CaTe3Y2 (#71) was studied in GGA-PBEsol, where its V/N equals 29 Å³ per atom.
Within HSE06 hybrid DFT, CdSnO3 (Pnma) is found to have a V/N of 12 Å³ per atom.